Task: estimate the r²SCAN result for BaZrO₃ (barium zirconate) (I4/mcm) (+4.5% shear, axes [100] and [001]).
Answer: CBM effective mass 0.52 m_e

Q: What does GGA-PBEsol give for In4Al3P4As3 (R3m) (at 0.5 GPa)?
A: The CBM effective mass is 0.08 m_e.

Task: estimate the r²SCAN result for La₂MgO₄ (Cmce).
Answer: CBM effective mass 1.01 m_e

Q: What does GGA-PBEsol give for HgS₄Zn₃ (P3m1) (under biaxial strain of +2% in the (0001) plane)?
A: The CBM effective mass is 0.12 m_e.